DFT results

Crystal; Symmetry; System; Method; Remark; Result
tetragonal HfZr2NbO8; P-4m2, tetragonal; (110) in-plane biaxial strain of +3%; PET-OMat-S (machine-learned potential); -; "strain-induced change in total energy 19.70 meV atom⁻¹; mean biaxial stress (tension positive) 8.571 GPa"
PdPtCo2O4; C2/m; +3% uniaxial strain along [001]; PET-OMat-S (machine-learned potential); -; "strain-induced change in total energy 6.687 meV atom⁻¹; uniaxial tensile stress (negative in compression) 6.686 GPa"
monoclinic ordered Ge0.3125Si0.6875; Pm, monoclinic; (010) in-plane biaxial strain of +1%; GFN1-xTB (tight binding); -; "strain-induced change in total energy 2.254 meV atom⁻¹; mean biaxial stress (tension positive) 1.567 GPa"
SnGeSb4Te8; Cm; -1.5% biaxial strain in the (100) plane; PBE+D3(BJ); -; "strain-induced change in total energy 3.198 meV atom⁻¹; mean biaxial stress (tension positive) -1.115 GPa"
rhombohedral InGaO3; R3c, rhombohedral; (11-20) in-plane biaxial strain of +1.6%; PET-MAD-S 1.6 (machine-learned potential); -; "strain-induced change in total energy 5.167 meV atom⁻¹; mean biaxial stress (tension positive) 4.524 GPa"
hexagonal lanthanum oxysulfide; P-3m1, trigonal; (0001) in-plane biaxial strain of -0.75%; MACE-MPA-0 (machine-learned potential); -; "strain-induced change in total energy 1.120 meV atom⁻¹; mean biaxial stress (tension positive) -1.234 GPa"
trigonal Li2TaO2; P-3m1, trigonal; +4.5% shear, axes [010] and [100]; PET-OMAD-S (machine-learned potential); -; "strain-induced change in total energy 2.032 meV atom⁻¹; shearing stress 1.702 GPa"
paratellurite (tellurium dioxide); -; (001) in-plane biaxial strain of -1.6%; PET-OMat-S (machine-learned potential); -; "strain-induced change in total energy 1.856 meV atom⁻¹; mean biaxial stress (tension positive) -1.211 GPa"
orthorhombic Ag3CuIn4; Pmm2, orthorhombic; (001) in-plane biaxial strain of -0.75%; PET-OMat-S (machine-learned potential); -; "strain-induced change in total energy 0.576 meV atom⁻¹; mean biaxial stress (tension positive) -0.568 GPa"
Hf2Ti3N5; R-3m; +2% biaxial strain in the (0001) plane, other dimensions held; PET-OMat-S (machine-learned potential); -; "strain-induced change in total energy 15.27 meV atom⁻¹; mean biaxial stress (tension positive) 11.13 GPa"
stannite-type CZTSe; -; (100) in-plane biaxial strain of +1.5%; PBEsol; -; "strain-induced change in total energy 2.048 meV atom⁻¹; mean biaxial stress (tension positive) 1.003 GPa"
tetragonal Nb4CN2; I4/mmm, tetragonal; (001) in-plane biaxial strain of +1.5%; PET-OMAD-S (machine-learned potential); -; "strain-induced change in total energy 8.892 meV atom⁻¹; mean biaxial stress (tension positive) 7.725 GPa"
monoclinic hafnium diselenide; P21/c, monoclinic; (100) plane strained biaxially by +2%, remaining dimensions unchanged; r²SCAN; -; "strain-induced change in total energy 10.21 meV atom⁻¹; mean biaxial stress (tension positive) 3.383 GPa"
layered α-lithium aluminate; -; (0001) plane strained biaxially by +2.4%, remaining dimensions unchanged; rigid-ion Morse (force field); -; "strain-induced change in total energy 15.32 meV atom⁻¹; mean biaxial stress (tension positive) 12.17 GPa"
CaNb2O6; P42/mnm; -1.2% biaxial strain in the (001) plane; PET-OMAD-S (machine-learned potential); -; "strain-induced change in total energy 3.392 meV atom⁻¹; mean biaxial stress (tension positive) -3.690 GPa"
monoclinic indium germanate; -; +0.8% axial strain in the [100] direction; PET-OMat-S (machine-learned potential); -; "strain-induced change in total energy 0.334 meV atom⁻¹; uniaxial tensile stress (negative in compression) 0.994 GPa"
4H-silicon carbide; P63mc, hexagonal; -0.8% axial strain in the [0001] direction; PET-OMat-S (machine-learned potential); -; "strain-induced change in total energy 1.137 meV atom⁻¹; uniaxial tensile stress (negative in compression) -4.329 GPa"
tetragonal FeGa2Te4; P-42m, tetragonal; (001) in-plane biaxial strain of +1%; SevenNet-0 (machine-learned potential); not the ground state; "strain-induced change in total energy 0.580 meV atom⁻¹; mean biaxial stress (tension positive) 0.335 GPa"
MgZnO2; R3m; -0.8% biaxial strain in the (0001) plane; rigid-ion Morse (force field); -; "strain-induced change in total energy 1.125 meV atom⁻¹; mean biaxial stress (tension positive) -1.915 GPa"
PdPt3SiGe3; Pm; +0.8% biaxial strain in the (010) plane; SevenNet-l3i5 (machine-learned potential); -; "strain-induced change in total energy 0.656 meV atom⁻¹; mean biaxial stress (tension positive) 0.815 GPa"
spinel magnesium thioaluminate; -; (001) in-plane biaxial strain of +0.5%; PBE; -; "strain-induced change in total energy 0.243 meV atom⁻¹; mean biaxial stress (tension positive) 0.401 GPa"
K3BiO3; P213; -2.25% biaxial strain in the (111) plane; PET-OMAD-S+D3(BJ) (machine-learned potential); -; "strain-induced change in total energy 2.153 meV atom⁻¹; mean biaxial stress (tension positive) -0.815 GPa"
monoclinic ordered W0.75Mo0.25; P2/m, monoclinic; +4.5% shear, axes [001] and [010]; PBE; -; "strain-induced change in total energy 14.12 meV atom⁻¹; shearing stress 6.153 GPa"
trigonal ordered In0.5Ga0.5Sb; P3m1, trigonal; (0001) in-plane biaxial strain of -1%; LDA; -; "strain-induced change in total energy 2.052 meV atom⁻¹; mean biaxial stress (tension positive) -1.099 GPa"